Computed values

Formula; Space group; Case; Theory; Volume [Å^3/atom]
trigonal Ir₂ZnSi₂; P3̄m1; -; PBE; 15
monoclinic ordered Hf₀.₂₅Ti₀.₇₅O₂; Pm; -; SevenNet-l3i5 (machine-learned potential); 18
trigonal ordered ZnSe₀.₅S₀.₅; P3m1; +1% uniaxial strain along [11-20]; PET-OMat-S (machine-learned potential); 22
InAl2As3; P3m1; +2.4% uniaxial strain along [0001]; r²SCAN; 25
tetragonal TaNbCN; P4/mmm; -2.4% biaxial strain in the (100) plane; PET-MAD-S 1.6 (machine-learned potential); 11
trigonal HfW₂MoN₄; P3̄m1; -1.2% biaxial strain in the (11-20) plane; PET-MAD-S 1.6 (machine-learned potential); 10
trigonal ordered Ta₀.₅Nb₀.₅SSe; P3m1; -; PBE+D3(BJ); 20
orthorhombic ordered Si₀.₅Ge₀.₅; Pmma; +2.4% biaxial strain in the (100) plane; PBE; 23
Cu6SeTe5; P3m1; at 1.5 GPa; optB88-vdW; 24
tetragonal ScPS₄; I4̄; -; LDA; 21
In2GaAl3N6; P3m1; -; r²SCAN; 12
Sc4AlN5; C2/m; -; r²SCAN+D3(BJ)-ATM; 11
orthorhombic ordered In₀.₅Al₀.₅As₀.₅P₀.₅; Pmm2; -1% biaxial strain in the (001) plane; PET-MAD-S 1.6 (machine-learned potential); 24
trigonal NbAl₅; P3̄m1; -; PBE; 17
rhombohedral ordered Mg₀.₅Cd₀.₅Te; R3m; -; BLYP; 38
tetragonal BiSb; P4/mmm; -; PET-OMat-S (machine-learned potential); 33